DFT-r2SCAN predicts that L21 Ni2TaAl has an atomic volume of 13.1 A^3/atom.